Calculated properties

We ran r2SCAN meta-GGA on Hf5Tl2N3 (R-3m) and found that its volume is 15.7 Å³ per atom. We ran r2SCAN meta-GGA on WV$_{4}$C$_{4}$N (R$\bar{3}$m) and found that its bulk modulus is 329 GPa. When Cu$_{2}$Sc$_{3}$Mg (P4/mmm) is calculated with PET-OMat-S (machine-learned potential), the volume is 19.4 Å³ per atom. We ran M08-HX on B$_{2}$AsBi (R3m) (+2% uniaxial strain along [11-20]) and found that its calculated band gap is 2.39 eV. We ran HSE06 hybrid DFT on CrVP$_{8}$ (C2) and found that its calculated band gap is 0.00 eV. When rock-salt YS (Fm-3m) is calculated with HSE06 hybrid DFT, the calculated band gap is 0.00 eV. Experiment gives it a band gap of 0 eV (a metal, no gap). When La3Ru2Sn3 (C2/m) is calculated with HSE06 hybrid DFT, the bulk modulus is 67 GPa. We ran r2SCAN meta-GGA on PbZrBaO$_{5}$ (C2/c) (+1% biaxial strain in the (100) plane) and found that its calculated band gap is 1.54 eV. We ran rev-vdW-DF2 on MoZrHfSe$_{6}$ (R3) (remark: doubtful) and found that its refractive index at 589 nm is 2.323 and its extinction coefficient at 589 nm is 1.633. We ran r2SCAN meta-GGA on Sn$_{2}$Rh$_{2}$YMg (P$\bar{3}$m1) (on the lattice of MgYRh2Ge2) and found that its mean distance to the nearest neighbour is 2.641 Å and its mean distance from the Sn site to its 4 nearest neighbours is 2.587 Å. We ran WC on Sn$_{4}$Cd$_{2}$Se$_{5}$Te (P3m1) and found that its calculated band gap is 0.00 eV. We ran optB88-vdW on Al$_{2}$Li$_{2}$SeS$_{3}$ (Amm2) (P1 order with 50% unlike pairs) and found that its mean electron effective mass is 0.30 electron masses.